Calculations on Li4SrAs2 [R-3m] with r2SCAN yield a directionally averaged hole effective mass (harmonic mean) of 0.395 m0.